First-principles data

rev-vdW-DF2 with HSE06 band edges gives a substitutional Ca impurity at the Zr site in ordered Hf<sub>0.5</sub>Zr<sub>0.5</sub>O<sub>2</sub> (P2<sub>1</sub>) (ordered structure, atoms exchanged with the bulk elements) (remark: not checked against measurements) a formation energy with Fermi level in mid gap of 2.63 eV and a most stable charge with Fermi level in mid gap of -2 e.
LAK on r²SCAN geometries gives an O atom (bonded to 1 In and 2 Ga; 3.01 Å from the defect) at interstitial H (charge -1; as a hydroxyl; nearest metals Ga at 2.1 Å, Ga at 2.3 Å, In at 2.4 Å, Zn at 2.7 Å and Zn at 3.2 Å) in amorphous indium gallium zinc oxide with an atomic ratio of In:Ga:Zn = 2:3:1 (remark: such values missed their lab check; a learned potential made the glass; the structure isn't a minimum in HSE06; metals trap two of the electrons, and in HSE06 such forms are almost never as stable as charge +1) a quadrupole coupling C_Q of ¹⁷O of 5.54 MHz.
rev-vdW-DF2//r²SCAN+rVV10 gives the reaction O-H* + AlMe3 → O-AlMe2* + CH4 (first ligand exchange) on GaAs(110) passivated with OH on Ga and H on As, one on each top-layer atom (in-plane supercell area 1.35 nm²) (remark: not checked against measurements) an adsorption energy before reaction (negative if bound) of -1.39 eV, a reaction energy (from the separated reactants to the separated products) of -2.51 eV, a reaction energy (from the separated reactants to the adsorbed products, before desorption) of -2.69 eV and a desorption energy of the gaseous product of 0.18 eV.
r²SCAN+rVV10 on r²SCAN geometries gives cleavage through a sheet of Se on Rh sites in the (111) plane of Rh (Fm-3m) (4.0 Se per nm² or 1 per 4 primitive cells of the plane, neutral cell, cut between atomic planes 2.19 Å apart) (remark: not checked against measurements; r2SCAN probably overstates the clean faces' magnetism) a change in the rigid work of separation per Se atom (from the pure crystal's) of -1.78 eV, a peak traction (in rigid separation, estimated at r2SCAN's peak opening) of 28.1 GPa and a relative change in the peak traction (from the pure crystal's, estimated at r2SCAN's peak opening) of -24.1 %.
r²SCAN+rVV10 predicts that a short-circuited Pt(001)/KNbO<sub>3</sub>(001)/Pt(001) capacitor with a tetragonal P4mm film (slab of 16 cation planes, NbO<sub>2</sub> and KO terminating the bottom and top, fcc Pt strained to fit the film, sharp single-domain model, upward P after spontaneous reversal of the starting downward P, planes indexed from the interface with negative polarization bound charge) (remark: not checked against measurements) has a density of states at the Fermi level in cation plane 13 of 0.0038 per eV per cation, a density of states at the Fermi level in cation plane 14 of 9.7e-05 per eV per cation, a density of states at the Fermi level in cation plane 15 of 0.047 per eV per cation and a density of states at the Fermi level in cation plane 16 of 0.019 per eV per cation.
r²SCAN+rVV10 predicts that an α-In<sub>2</sub>Se<sub>3</sub>-type monolayer of Ga<sub>2</sub>Se<sub>2</sub>Te (Se-Ga-Se-Ga-Te from the bottom) (polar form = fourfold metal below, reversed form = fourfold metal above, evaluated at the polar form's lattice) (remark: not checked against measurements) has an electrostatic potential step (vacuum above minus below) of 1.474 V.
DD-r²SCAN gives Hf on Si's site next to interstitial Na in α-quartz SiO2 (P3221) (net spin 0 μB at charge +1 and 1 μB at charge 0) (remark: one charge is never the lowest (negative U); such values missed their lab check) a vertical photoionization energy (electron release from charge 0) of 3.74 eV and a vertical emission energy if radiative (hole capture at charge 0) of 6.84 eV.
LAK ΔSCF on r²SCAN geometries gives a Zn atom (with a share of the trapped electrons; neighbours O at 1.94, 1.99 and 2.01 Å; nearest metal In at 2.61 Å; 2.53 Å from the defect) at an O vacancy holding one H (charge -1; as H on metal; the missing O was bonded to 1 Ga and 2 Zn; nearest metals Ga at 1.8 Å, Zn at 1.9 Å, Zn at 2.5 Å, Ga at 2.9 Å and Zn at 3.4 Å) in amorphous In-Ga-Zn oxide (In:Ga:Zn = 1:3:6) (remark: not checked against measurements; a learned potential made the glass; it may ionize in a larger cell; metals trap two of the electrons, and in HSE06 such forms are almost never as stable as charge +1; without the cell's charged background, about 0.2 eV higher per unit of positive charge) a core-level Zn 2p binding-energy shift (relative to its element's mean in the defect-free film) of -0.30 eV.
r²SCAN+rVV10 gives a free-standing (001) film of 2 cation layers cut from polar orthorhombic (Pca21) HfO2 (polar axis c, with 2 H2O taken up on each face per 26 Å² cell) (remark: not checked against measurements; it may have no barrier to the lower form; sensitive to the arrangement of H; only metastable) a vacuum level at the polarization's positive face minus that at its negative face of -0.39 eV.
DFT-PBEsol gives S segregated to the coincidence interface between Ir(111) and N-terminated wurtzite AlN(000-1) (one solute atom per 0.77 nm², with AlN strained 1% and 1% to fit a 4:3 surface-cell match at 30° rotation) (remark: the same calculation in r2SCAN missed its lab check; an idealized interface, with no sites tried inside the AlN; the fracture surfaces are metastable) a Rice-Wang change in the work of separation per solute atom (negative if embrittling) (solute on the Ir fracture surface) of -3.14 eV.
B2GP-PLYP-D3(BJ)//ωB97X-D3(BJ) gives the gas-phase dissociative electron attachment e⁻ + NbF4(OtBu) → NbF3(OtBu) + F⁻ (remark: not checked against measurements) a thermochemical threshold energy at 0 K of 2.10 eV.
RPBE predicts that a substitutional Nb impurity at the Ta site adjacent to a Ta vacancy defect in rock-salt tantalum carbide (Fm-3m) (most stable configuration on the diffusion path) (remark: a rival form or path lies close; not checked against measurements) has a lowest principal value of the elastic dipole (positive if it expands the crystal) of -4.9 eV, a middle principal value of the elastic dipole (positive if it expands the crystal) of -4.4 eV and a highest principal value of the elastic dipole (positive if it expands the crystal) of -4.4 eV.